Relaxed structures from a DFT study of these cases:
- an O vacancy with added 2 H near the interface of orthorhombic Hf0.5Zr0.5O2(100) on amorphous SiO2
- an O vacancy near the interface of orthorhombic Hf0.5Zr0.5O2(100) on amorphous SiO2

They can include metastable forms and reference structures, such as a clean host or a free molecule. Learned potentials proposed many of the starting structures, and made any amorphous part.

A periodic cell (H2Hf25O173Si37Zr25, charge -2), relaxed in r2SCAN:
262
Lattice="11.3069 0 0 0.0483 11.343 0 0 0 25.8547" pbc="T T T"
O 9.683 7.997 0.004
O 11.188 10.265 0.023
O 6.729 1.066 0.144
O 2.871 6.008 0.168
O 4.934 7.651 0.234
O 7.257 8.845 0.241
O 9.307 1.883 0.264
O 0.344 6.791 0.306
O 4.882 4.132 0.375
O 2.443 10.927 0.368
Zr 9.105 4.13 0.945
Zr 2.408 1.849 0.962
Hf 1.087 4.985 0.968
Hf 3.553 9.324 1.102
Zr 11.295 8.611 1.201
Hf 5.898 2.788 1.349
Zr 4.641 5.837 1.314
Zr 6.834 10.699 1.282
Hf 10.46 0.618 1.438
Hf 8.226 7.407 1.402
O 8.797 10.747 1.723
O 4.246 1.602 1.758
O 10.91 3.685 1.807
O 6.595 6.207 1.84
O 1.861 8.445 1.873
O 0.939 1.093 2.444
O 7.678 3.326 2.406
O 2.017 3.421 2.422
O 5.313 10.084 2.4
O 8.894 5.617 2.563
O 9.907 7.934 2.56
O 6.472 1.026 2.727
O 3.186 5.591 2.662
O 4.152 7.921 2.668
O 11.032 10.245 2.681
O 0.688 6.125 2.913
O 7.48 8.692 2.946
O 5.274 4.055 2.968
O 3.009 10.72 2.997
O 9.777 1.629 3.086
Zr 4.596 0.519 3.635
Zr 0.254 2.864 3.625
Zr 2.422 7.335 3.649
Zr 7.059 5.133 3.656
Zr 9.273 9.703 3.741
Hf 7.939 1.826 4.019
Hf 3.42 4.095 4.034
Hf 10.302 6.309 4.025
Hf 5.653 8.596 3.977
Hf 1.26 10.887 3.99
O 3.488 2.005 4.425
O 5.818 6.54 4.446
O 10.323 4.25 4.488
O 1.237 8.802 4.484
O 8.092 11.113 4.509
O 0.5 1.29 5.004
O 7.282 3.57 5.036
O 5.061 10.345 5.025
O 2.743 5.827 5.127
O 9.567 8.103 5.061
O 1.67 3.568 5.218
O 8.466 5.846 5.202
O 6.173 1.306 5.308
O 3.946 8.088 5.267
O 10.717 10.386 5.271
O 9.161 2.028 5.722
O 4.686 4.272 5.691
O 0.183 6.532 5.7
O 6.971 8.823 5.654
O 2.489 11.094 5.685
Zr 2.291 1.82 6.304
Zr 9.095 4.102 6.311
Zr 4.573 6.361 6.321
Zr 0.063 8.636 6.304
Zr 6.851 10.905 6.301
Hf 10.346 0.65 6.616
Hf 8.129 7.449 6.623
Hf 3.646 9.689 6.633
Hf 5.848 2.901 6.67
Hf 1.353 5.148 6.691
O 10.937 3.988 7.145
O 6.436 6.266 7.096
O 1.919 8.566 7.114
O 4.133 1.747 7.154
O 8.676 10.838 7.173
O 0.815 1.124 7.556
O 7.616 3.456 7.691
O 3.142 5.672 7.693
O 9.893 7.973 7.667
O 5.409 10.238 7.655
O 8.8 5.701 7.819
O 11.029 10.233 7.836
O 6.532 1.162 7.937
O 1.974 3.411 7.931
O 4.26 7.997 7.877
O 0.738 6.281 8.338
O 7.519 8.591 8.32
O 3.053 10.827 8.349
O 9.74 1.764 8.365
O 5.233 3.967 8.39
Zr 6.994 5.248 8.949
Zr 2.483 7.453 8.914
Zr 9.249 9.763 8.93
Zr 4.744 0.646 8.965
Zr 0.122 2.927 8.992
Hf 1.212 10.871 9.153
Hf 10.183 6.409 9.276
Hf 5.718 8.706 9.326
Hf 7.892 1.922 9.355
Hf 3.428 4.049 9.359
O 1.2 8.817 9.647
O 5.682 6.621 9.673
O 3.519 1.994 9.934
O 10.325 4.395 9.863
O 0.745 1.284 10.043
O 8.29 11.32 10.007
O 2.743 5.846 10.249
O 9.627 8.216 10.273
O 5.135 10.458 10.27
O 7.337 3.7 10.35
O 8.369 6.041 10.369
O 10.712 10.517 10.401
O 6.051 1.468 10.521
O 1.639 3.59 10.636
O 3.88 8.217 10.566
H 9.551 2.23 10.669
O 7.031 8.942 10.938
O 4.702 4.311 11.029
O 0.075 6.652 11.003
O 2.272 10.853 11.102
Zr 2.208 1.583 11.503
Zr 4.471 6.404 11.453
Zr 0.141 8.789 11.466
Zr 9.001 3.893 11.713
Zr 6.764 11.031 11.666
Hf 9.823 0.531 11.79
Hf 1.213 5.309 11.848
Hf 8.269 7.534 11.855
Hf 5.977 3.011 12.066
O 6.389 6.393 12.175
O 1.825 8.325 12.331
Hf 3.382 9.557 12.309
O 10.969 4.028 12.49
O 0.358 1.451 12.561
O 8.452 10.883 12.655
H 9.379 2.249 12.8
O 3 5.842 12.827
O 9.936 8.197 12.909
O 3.492 0.933 12.961
O 8.787 5.784 13.016
O 10.941 10.414 12.99
O 6.109 1.251 13.122
O 5.212 10.374 13.118
O 4.618 7.772 13.193
O 1.925 3.254 13.259
O 7.375 3.854 13.319
Si 0.292 2.837 13.365
O 7.323 8.288 13.547
O 4.554 3.384 13.556
Si 6.109 7.277 13.576
Si 4.82 0.491 13.783
O 0.799 5.886 13.794
Si 10.324 9.324 14.027
Si 7.791 5.211 14.17
O 2.749 9.889 14.213
Si 3.184 3.506 14.35
Si 2.283 6.136 14.321
O 6.472 6.085 14.66
O 11.142 2.69 14.867
O 0.306 8.795 14.854
O 2.917 4.889 15.152
O 2.528 7.45 15.211
Si 1.891 8.948 15.18
O 9.2 9.611 15.167
O 4.804 0.69 15.415
O 2.885 2.367 15.484
O 8.658 5.014 15.534
O 0.391 0.286 15.989
Si 11.116 1.772 16.178
Si 4.13 1.848 16.355
O 9.554 7.358 16.499
O 9.551 1.602 16.571
O 5.085 3.168 16.556
Si 9.239 8.947 16.648
Si 9.419 5.769 16.745
O 1.812 9.54 16.723
O 10.811 4.991 17.056
Si 0.574 10.486 17.151
O 0.578 2.619 17.329
O 7.527 3.074 17.338
O 10.467 9.695 17.425
O 7.812 9.14 17.459
Si 8.734 2.155 17.84
Si 6.068 3.583 17.763
O 3.704 1.408 17.873
Si 11.103 3.793 18.119
O 6.13 5.157 18.18
O 8.675 5.577 18.162
O 0.876 11.328 18.513
O 8.118 0.903 18.645
O 9.761 3.066 18.716
Si 7.096 8.908 18.917
Si 7.368 5.808 19.039
O 5.596 2.743 19.066
O 5.477 9.046 19.19
Si 4.276 1.85 19.338
O 0.673 4.322 19.346
O 7.333 7.379 19.345
O 1.279 6.897 19.691
O 7.789 9.963 19.934
Si 8.456 0.064 19.977
Si 0.325 10.949 19.98
O 4.72 0.529 20.135
O 0.561 9.371 20.087
O 10.075 11.236 20.128
O 3.317 2.664 20.385
Si 1.166 5.431 20.375
O 3.092 8.721 20.407
O 7.495 5.057 20.46
Si 1.556 8.23 20.576
Si 4.698 8.784 20.612
O 2.637 5.097 20.921
O 1 0.445 21.137
O 7.971 0.926 21.232
O 5.087 4.382 21.205
Si 3.579 3.908 21.43
O 5.196 7.434 21.36
Si 4.691 0.158 21.716
Si 6.585 4.622 21.719
O 0.189 5.521 21.669
O 5.069 9.93 21.699
O 1.086 7.935 22.101
O 7.202 3.258 22.297
O 3.266 0.418 22.364
Si 7.238 1.66 22.435
Si 1.696 0.662 22.566
O 5.752 1.042 22.553
Si 0.463 6.619 22.841
O 6.503 5.774 22.855
Si 5.46 7.02 22.911
O 3.385 3.668 23.024
O 1.4 2.147 23.136
O 4.083 6.667 23.658
O 10.405 6.784 23.68
O 1.228 10.929 23.669
O 8.099 1.382 23.778
O 6.156 8.228 23.754
O 1.623 6.202 23.862
Si 2.508 2.858 24.137
Si 2.826 6.951 24.683
O 3.303 1.73 24.953
O 2.659 8.483 25.154
Si 7.927 1.902 25.28
Si 10.19 6.454 25.275
Si 5.864 8.682 25.266
Si 1.137 11.103 25.263
O 1.869 3.595 25.48
O 10.685 4.809 25.517
O 7.438 3.408 25.614
O 5.196 10.111 25.635
O 0.585 1.23 25.769
O 8.636 5.909 25.801

A periodic cell (H2Hf25O173Si37Zr25, charge +2), relaxed in r2SCAN:
262
Lattice="11.3069 0 0 0.0483 11.343 0 0 0 25.8547" pbc="T T T"
O 11.173 10.271 0.021
O 6.724 1.052 0.146
O 2.86 6.001 0.149
O 4.935 7.643 0.202
O 7.253 8.823 0.248
O 9.296 1.862 0.28
O 0.323 6.758 0.309
O 4.859 4.087 0.407
O 2.435 10.905 0.366
Zr 2.429 1.826 0.932
Zr 9.11 4.098 0.918
Hf 1.08 4.95 0.907
Hf 3.544 9.272 1.013
Zr 11.29 8.595 1.155
Hf 5.915 2.753 1.345
Zr 4.638 5.83 1.255
Zr 6.829 10.679 1.251
Hf 10.464 0.593 1.42
Hf 8.228 7.38 1.378
O 8.798 10.713 1.733
O 4.253 1.569 1.78
O 10.914 3.667 1.818
O 6.588 6.17 1.843
O 1.855 8.426 1.872
O 7.695 3.301 2.42
O 2.032 3.396 2.44
O 5.33 10.077 2.407
O 0.936 1.073 2.467
O 9.919 7.905 2.538
O 8.897 5.588 2.571
O 4.167 7.903 2.63
O 6.496 1.009 2.731
O 3.235 5.57 2.66
O 11.045 10.214 2.674
O 0.713 6.097 2.931
O 5.297 3.98 3.021
O 7.489 8.639 2.966
O 3.014 10.708 3.047
O 9.792 1.594 3.115
Zr 4.604 0.495 3.601
Zr 0.27 2.834 3.592
Zr 7.056 5.089 3.619
Zr 2.428 7.307 3.58
Zr 9.271 9.674 3.69
Hf 5.645 8.574 3.931
Hf 7.953 1.792 3.996
Hf 3.427 4.056 3.997
Hf 10.31 6.28 3.981
Hf 1.256 10.871 3.967
O 3.484 1.96 4.472
O 10.332 4.211 4.515
O 5.823 6.51 4.467
O 1.248 8.771 4.486
O 8.082 11.074 4.507
O 9.578 8.066 5.037
O 5.065 10.319 5.037
O 0.508 1.269 5.057
O 7.302 3.531 5.057
O 2.758 5.799 5.124
O 1.675 3.541 5.235
O 8.47 5.8 5.203
O 3.941 8.072 5.242
O 6.174 1.272 5.318
O 10.716 10.366 5.259
O 4.672 4.234 5.72
O 0.181 6.487 5.716
O 6.954 8.782 5.669
O 2.449 11.052 5.747
O 9.166 1.984 5.783
Zr 0.107 8.597 6.223
Zr 6.862 10.855 6.248
Zr 2.303 1.784 6.277
Zr 9.127 4.06 6.261
Zr 4.58 6.336 6.25
Hf 8.117 7.383 6.545
Hf 10.385 0.602 6.591
Hf 5.851 2.866 6.612
Hf 1.384 5.118 6.644
Hf 3.658 9.655 6.593
O 6.438 6.175 7.106
O 1.95 8.501 7.118
O 8.708 10.79 7.123
O 4.135 1.713 7.186
O 10.954 3.953 7.191
O 9.905 7.908 7.61
O 0.817 1.126 7.668
O 7.626 3.409 7.706
O 3.17 5.637 7.708
O 5.413 10.229 7.684
O 8.785 5.652 7.845
O 11.085 10.182 7.809
O 6.513 1.161 7.941
O 2.009 3.381 7.941
O 4.306 7.965 7.851
O 7.524 8.51 8.302
O 5.276 3.914 8.44
O 0.77 6.237 8.361
O 3.057 10.79 8.4
O 9.747 1.735 8.505
Zr 9.276 9.627 8.768
Zr 4.729 0.628 8.94
Zr 6.944 5.208 8.901
Zr 2.527 7.429 8.868
Zr 0.192 2.888 8.955
Hf 7.868 1.95 9.22
Hf 10.224 6.369 9.155
Hf 1.217 10.841 9.167
Hf 3.443 4.051 9.326
Hf 5.712 8.711 9.272
O 1.215 8.785 9.647
O 5.728 6.618 9.676
O 8.109 11.186 9.675
O 10.296 4.312 9.857
O 3.528 1.962 9.96
O 0.547 1.216 10.239
O 9.623 8.117 10.197
O 2.76 5.819 10.27
O 5.104 10.466 10.322
O 8.411 5.973 10.418
O 10.658 10.38 10.373
O 7.447 3.615 10.451
O 3.896 8.197 10.524
O 1.632 3.549 10.633
H 8.459 11.157 10.616
O 6.199 1.441 10.653
O 7.024 8.992 10.923
O 4.729 4.289 11.048
O 11.309 6.521 11.025
H 9.338 2.21 11.217
O 2.244 10.879 11.167
Zr 4.492 6.412 11.445
Zr 0.133 8.614 11.418
Zr 2.257 1.611 11.541
Zr 9.076 4.368 11.555
Zr 6.572 10.942 11.745
Hf 10.363 0.457 11.752
Hf 8.234 7.603 11.804
Hf 1.298 5.286 11.87
O 8.53 11.319 12.112
Hf 5.946 3.051 12.15
O 6.422 6.434 12.161
O 1.824 8.213 12.274
Hf 3.34 9.495 12.313
O 10.909 3.994 12.522
O 0.454 1.544 12.769
O 3.059 5.86 12.85
O 9.875 8.263 12.85
O 3.541 1.111 12.983
O 8.819 5.883 13.013
O 10.983 10.388 13.033
O 6.129 1.263 13.204
O 7.514 3.868 13.223
O 4.64 7.809 13.158
O 5.116 10.429 13.173
O 1.98 3.407 13.289
Si 0.384 2.979 13.503
O 7.287 8.405 13.483
O 4.626 3.488 13.624
Si 6.133 7.32 13.568
O 0.847 5.871 13.79
Si 4.796 0.564 13.867
Si 10.339 9.275 14.056
O 2.651 9.912 14.134
Si 7.851 5.219 14.175
Si 2.322 6.174 14.346
Si 3.248 3.59 14.429
O 6.536 6.115 14.617
O 0.312 8.683 14.806
O 11.09 2.792 14.93
O 9.194 9.612 15.133
O 2.975 4.969 15.21
O 2.582 7.51 15.184
Si 1.871 8.969 15.183
O 4.742 0.707 15.477
O 2.878 2.411 15.478
O 8.724 5.011 15.501
O 0.355 0.331 15.967
Si 11.077 1.811 16.226
Si 4.08 1.883 16.429
O 9.533 7.374 16.452
O 9.512 1.638 16.576
O 5.042 3.195 16.574
Si 9.209 8.959 16.65
O 1.78 9.597 16.681
Si 9.43 5.789 16.762
O 10.822 5.026 17.08
Si 0.544 10.538 17.149
O 7.488 3.1 17.332
O 0.567 2.639 17.355
O 7.784 9.153 17.431
O 10.453 9.716 17.378
Si 6.036 3.606 17.793
O 3.63 1.441 17.916
Si 8.697 2.193 17.859
O 8.632 5.59 18.129
Si 11.097 3.821 18.153
O 6.095 5.179 18.19
O 0.808 0.018 18.502
O 8.095 0.933 18.65
O 9.736 3.109 18.715
Si 7.076 8.925 18.911
Si 7.344 5.827 19.043
O 5.561 2.745 19.073
O 5.461 9.059 19.176
O 7.334 7.399 19.33
Si 4.242 1.862 19.383
O 0.694 4.324 19.357
O 1.288 6.907 19.686
O 7.788 9.977 19.907
Si 8.449 0.078 19.972
Si 0.316 10.957 19.977
O 4.696 0.532 20.148
O 0.557 9.379 20.052
O 10.07 11.257 20.104
O 3.291 2.674 20.428
Si 1.176 5.447 20.38
O 3.083 8.744 20.416
O 7.49 5.063 20.45
Si 1.55 8.244 20.567
Si 4.69 8.792 20.603
O 2.638 5.123 20.956
O 1.01 0.442 21.128
O 7.969 0.924 21.234
O 5.091 4.378 21.21
O 5.188 7.431 21.335
Si 3.58 3.929 21.448
Si 4.696 0.149 21.727
Si 6.592 4.62 21.716
O 0.171 5.53 21.652
O 5.086 9.925 21.698
O 1.068 7.95 22.095
O 7.213 3.261 22.303
O 3.273 0.395 22.394
Si 7.235 1.663 22.428
Si 1.703 0.646 22.553
O 5.75 1.047 22.561
Si 0.44 6.628 22.814
O 6.501 5.773 22.854
Si 5.461 7.017 22.878
O 3.399 3.686 23.049
O 1.415 2.127 23.147
O 4.081 6.678 23.643
O 10.387 6.772 23.67
O 6.167 8.221 23.729
O 1.217 10.919 23.663
O 8.101 1.373 23.775
O 1.593 6.197 23.853
Si 2.526 2.844 24.12
Si 2.812 6.929 24.641
O 3.323 1.726 24.966
Si 10.178 6.431 25.249
O 2.636 8.46 25.153
Si 5.878 8.669 25.23
Si 1.13 11.097 25.246
Si 7.925 1.884 25.267
O 1.875 3.569 25.479
O 10.676 4.775 25.5
O 7.431 3.387 25.634
O 5.203 10.093 25.626
O 0.591 1.221 25.788
O 8.634 5.883 25.805
O 9.673 7.978 25.844

A periodic cell (H2Hf25O173Si37Zr25), relaxed in r2SCAN:
262
Lattice="11.3069 0 0 0.0483 11.343 0 0 0 25.8547" pbc="T T T"
O 9.676 7.986 0.006
O 11.18 10.266 0.032
O 6.728 1.052 0.137
O 9.3 1.854 0.248
O 2.871 6.003 0.158
O 4.937 7.643 0.222
O 0.333 6.772 0.319
O 7.254 8.832 0.252
O 4.88 4.11 0.386
O 2.439 10.914 0.373
Zr 9.104 4.105 0.923
Hf 1.086 4.962 0.934
Zr 2.416 1.833 0.95
Hf 3.548 9.292 1.058
Zr 11.285 8.601 1.19
Hf 5.908 2.763 1.338
Zr 4.638 5.828 1.29
Zr 6.827 10.687 1.268
Hf 10.454 0.602 1.429
Hf 8.223 7.389 1.396
O 8.791 10.727 1.735
O 4.249 1.585 1.775
O 10.909 3.668 1.807
O 6.589 6.188 1.847
O 1.853 8.438 1.877
O 7.681 3.308 2.405
O 2.02 3.402 2.43
O 5.312 10.076 2.402
O 0.928 1.079 2.461
O 8.89 5.596 2.571
O 9.905 7.915 2.559
O 6.48 1.011 2.735
O 3.196 5.577 2.656
O 4.152 7.906 2.651
O 11.027 10.228 2.688
O 0.693 6.109 2.93
O 5.279 4.021 2.987
O 7.478 8.662 2.963
O 3.002 10.716 3.032
O 9.774 1.609 3.099
Zr 4.592 0.5 3.618
Zr 0.252 2.844 3.609
Zr 7.054 5.103 3.637
Zr 2.412 7.322 3.615
Zr 9.262 9.684 3.724
Hf 7.942 1.799 4.013
Hf 3.418 4.071 4.007
Hf 10.299 6.288 4.01
Hf 5.64 8.581 3.955
Hf 1.247 10.876 3.986
O 3.488 1.979 4.456
O 10.314 4.224 4.502
O 5.812 6.518 4.459
O 1.23 8.786 4.494
O 8.08 11.085 4.525
O 0.494 1.277 5.04
O 7.282 3.539 5.039
O 5.053 10.326 5.032
O 2.75 5.807 5.12
O 9.56 8.08 5.057
O 1.663 3.553 5.211
O 8.46 5.813 5.215
O 6.171 1.276 5.332
O 3.929 8.079 5.253
O 10.703 10.374 5.283
O 4.671 4.243 5.708
O 0.179 6.512 5.711
O 6.951 8.794 5.669
O 2.455 11.071 5.725
O 9.158 1.997 5.756
Zr 2.289 1.801 6.287
Zr 9.097 4.067 6.293
Zr 4.564 6.348 6.276
Zr 0.073 8.62 6.281
Zr 6.839 10.864 6.29
Hf 10.358 0.617 6.627
Hf 5.827 2.866 6.641
Hf 1.368 5.128 6.65
Hf 8.12 7.408 6.59
Hf 3.634 9.672 6.619
O 6.421 6.208 7.104
O 1.925 8.528 7.126
O 4.123 1.715 7.183
O 10.942 3.983 7.155
O 8.665 10.83 7.192
O 0.812 1.131 7.628
O 9.889 7.934 7.642
O 7.591 3.421 7.687
O 3.15 5.647 7.697
O 5.385 10.229 7.669
O 8.762 5.672 7.85
O 2.003 3.385 7.895
O 4.28 7.971 7.856
O 11.03 10.211 7.853
O 6.501 1.141 7.982
O 0.752 6.24 8.346
O 7.503 8.557 8.307
O 9.732 1.777 8.42
O 5.231 3.925 8.429
O 3.04 10.803 8.393
Zr 0.177 2.883 8.935
Zr 6.907 5.214 8.909
Zr 2.515 7.414 8.897
Zr 9.212 9.704 8.895
Zr 4.686 0.653 8.999
Hf 10.22 6.378 9.183
Hf 1.21 10.83 9.212
Hf 7.877 1.915 9.27
Hf 5.685 8.717 9.285
Hf 3.404 4.038 9.357
O 5.691 6.62 9.677
O 1.22 8.747 9.658
O 10.216 4.301 9.819
O 8.335 0.008 9.994
O 3.474 1.982 10.012
O 0.511 1.21 10.16
O 9.614 8.104 10.216
O 2.728 5.81 10.277
O 5.136 10.47 10.274
O 7.383 3.642 10.416
O 8.361 6.002 10.406
O 10.711 10.29 10.383
O 1.516 3.552 10.519
O 3.89 8.221 10.54
O 6.181 1.46 10.624
O 7.079 9.022 10.88
O 4.683 4.315 11.045
O 11.307 6.46 11.04
H 9.203 2.204 11.115
O 2.213 10.878 11.148
Zr 8.997 4.393 11.51
Zr 4.429 6.434 11.475
Zr 0.158 8.576 11.458
Hf 10.019 0.35 11.63
Zr 2.085 1.669 11.617
Zr 6.729 10.998 11.694
Hf 8.224 7.616 11.822
Hf 1.243 5.141 11.954
Hf 5.889 3.071 12.15
O 6.382 6.452 12.156
O 1.854 8.273 12.314
Hf 3.338 9.593 12.331
O 10.78 3.991 12.526
O 0.175 1.493 12.615
O 8.464 11.196 12.586
O 3.488 0.973 12.949
O 2.987 5.885 12.853
O 9.879 8.211 12.883
O 10.969 10.348 12.937
O 2.115 3.34 13.002
O 8.778 5.889 13.003
O 6.103 1.288 13.147
O 5.193 10.408 13.107
O 7.449 3.901 13.207
O 4.608 7.802 13.197
Si 10.787 2.675 13.478
O 7.279 8.389 13.493
H 9.371 2.26 13.612
O 4.638 3.466 13.639
Si 6.104 7.326 13.568
Si 4.804 0.527 13.797
O 0.771 5.871 13.804
Si 10.338 9.304 14.019
Si 7.813 5.23 14.158
O 2.71 9.892 14.208
Si 3.15 3.517 14.276
Si 2.252 6.134 14.356
O 6.515 6.126 14.629
O 0.31 8.751 14.817
O 0.142 2.788 14.915
O 2.879 4.869 15.14
O 9.202 9.621 15.124
O 2.52 7.453 15.228
Si 1.877 8.946 15.206
O 4.784 0.688 15.419
O 2.892 2.361 15.4
O 8.715 5.007 15.478
O 0.429 0.328 16.005
Si 11.251 1.852 16.213
Si 4.106 1.875 16.338
O 9.548 7.368 16.445
O 9.649 1.757 16.5
O 5.092 3.165 16.541
Si 9.222 8.957 16.62
Si 9.442 5.779 16.727
O 1.776 9.549 16.729
O 10.834 5.01 17.049
Si 0.553 10.519 17.165
O 7.54 3.059 17.328
O 0.672 2.662 17.404
O 7.79 9.142 17.405
O 10.444 9.719 17.387
O 3.651 1.448 17.848
Si 8.798 2.192 17.802
Si 6.076 3.557 17.761
Si 11.143 3.835 18.143
O 8.659 5.58 18.11
O 6.129 5.132 18.171
O 0.776 0.012 18.527
O 8.262 0.878 18.564
O 9.791 3.107 18.711
Si 7.09 8.92 18.88
O 5.594 2.701 19.048
Si 7.364 5.812 19.012
O 5.476 9.061 19.169
Si 4.242 1.853 19.321
O 7.331 7.388 19.293
O 0.7 4.376 19.362
O 1.345 6.928 19.711
Si 8.481 0.075 19.945
O 7.801 9.981 19.873
Si 0.323 10.953 20.008
O 4.641 0.512 20.108
O 0.577 9.377 20.077
O 10.08 11.221 20.227
O 3.313 2.685 20.381
O 7.51 5.082 20.44
Si 1.202 5.469 20.398
O 3.112 8.784 20.444
Si 1.587 8.264 20.596
Si 4.723 8.815 20.607
O 2.658 5.116 20.971
O 1.04 0.447 21.137
O 7.927 0.972 21.148
O 5.114 4.369 21.194
O 5.205 7.453 21.345
Si 3.603 3.913 21.434
Si 4.695 0.17 21.695
Si 6.61 4.637 21.703
O 0.192 5.561 21.664
O 5.14 9.957 21.685
O 1.102 7.968 22.122
O 7.251 3.289 22.295
O 3.287 0.382 22.403
Si 7.238 1.688 22.387
O 5.736 1.109 22.497
Si 1.718 0.647 22.571
O 6.509 5.786 22.842
Si 0.463 6.647 22.839
Si 5.467 7.028 22.89
O 3.424 3.659 23.033
O 1.43 2.132 23.151
O 4.088 6.679 23.645
O 8.079 1.365 23.743
O 10.406 6.795 23.685
O 6.166 8.229 23.746
O 1.223 10.921 23.674
O 1.613 6.204 23.867
Si 2.541 2.848 24.131
Si 2.829 6.941 24.664
O 3.33 1.729 24.974
Si 7.923 1.881 25.247
O 2.656 8.471 25.16
Si 10.187 6.443 25.267
Si 5.873 8.673 25.252
Si 1.133 11.096 25.261
O 1.883 3.582 25.478
O 10.683 4.791 25.505
O 7.439 3.387 25.608
O 5.199 10.098 25.634
O 0.59 1.223 25.783
O 8.637 5.893 25.807
